DFT results

We ran rev-vdW-DF2 on Mg3CdSn2Se6 [P4mm] and found that its electronic density of states near the Fermi level (within about 0.4 eV) is 0.142 states/eV per atom.
When TaFeP [Pnma] is calculated with BEEF-vdW, the electronic density of states near the Fermi level (within about 0.4 eV) is 0.428 states/eV per atom.
We ran DFT-r2SCAN on MgScTi4Co6 [I4/mmm] (at 15 GPa) and found that its electronic density of states near the Fermi level (within about 0.4 eV) is 0.396 states/eV per atom, its spin polarization near the Fermi level is 70.63 % and its largest local spin magnetic moment μ_spin is 1.049 μB.
We ran DFT-HSE06 on BaTa3O8 [C2/m] (on the lattice of BaV3O8) and found that its electronic density of states near the Fermi level (within about 0.4 eV) is 0.176 states/eV per atom.
We ran DFT-PBEsol on SnSi2 [Pmna] (+3% uniaxial strain along [010], other dimensions held) and found that its electronic density of states near the Fermi level (within about 0.4 eV) is 0.186 states/eV per atom, its strain energy E_s is 7.487 meV/atom and its uniaxial tensile stress (negative in compression) is 3.085 GPa.
We ran WC on LiNbIrAl [P4_222] and found that its electronic density of states near the Fermi level (within about 0.4 eV) is 0.519 states/eV per atom.
When Sc6Mn3AlGa2C3 [C2/m] (-1.6% uniaxial strain along [100]) is calculated with DFT-r2SCAN, the electronic density of states near the Fermi level (within about 0.4 eV) is 0.362 states/eV per atom, the strain energy E_s is 2.508 meV/atom and the uniaxial tensile stress (negative in compression) is -3.298 GPa.
When Nb2Cu3Al [P6_3/mmc] is calculated with DFT-PBEsol, the electronic density of states near the Fermi level (within about 0.4 eV) is 1.117 states/eV per atom, the spin polarization near the Fermi level is -9.47 % and the largest local spin magnetic moment μ_spin is 0.192 μB.
We ran WC on CaMoO3 [I4/mcm] (on the lattice of SrMoO3) and found that its electronic density of states near the Fermi level (within about 0.4 eV) is 0.485 states/eV per atom.
We ran DFT-PBEsol on FeAu2In [Pmmm] (+1.5% uniaxial strain along [100]) and found that its electronic density of states near the Fermi level (within about 0.4 eV) is 0.730 states/eV per atom, its largest local spin magnetic moment μ_spin is 2.672 μB, its strain energy E_s is 1.011 meV/atom and its uniaxial tensile stress (negative in compression) is 1.280 GPa.
We ran DFT (LDA) on Fe7Mo6 [R-3m] and found that its electronic density of states near the Fermi level (within about 0.4 eV) is 1.308 states/eV per atom, its spin polarization near the Fermi level is -5.19 % and its largest local spin magnetic moment μ_spin is 0.664 μB.
When CaAgZnSi2 [F222] (I-4m2 order) is calculated with AM05, the electronic density of states near the Fermi level (within about 0.4 eV) is 0.208 states/eV per atom.